| Compound | Space group | Functional | Remark | Relative energy E_rel (reference: I4/mcm structure) [meV/atom] |
|---|---|---|---|---|
| CoGe2 | Pnnm | HSE06 | doubtful: it includes the strain energy of another functional's geometry | 2.16 |